{"compound": "GaF3(01-12) with one added GaF3 unit", "system": "added Ga atom (originally bonded to 6 F) carrying 3 HCOO (the surface has 3 F fewer), 2.01 nm² cell", "method": "r2SCAN+rVV10", "remark": "a state is an ion pair, not a neutral adsorbed molecule; a state may be metastable", "Bader charge q of the gallium atom [e]": 2.07, "Q_Bader(ligands, total) [e]": -1.84, "distance the Ga atom is displaced outwards [angstrom]": 0.84, "number of surface bonds retained by the Ga atom": 0}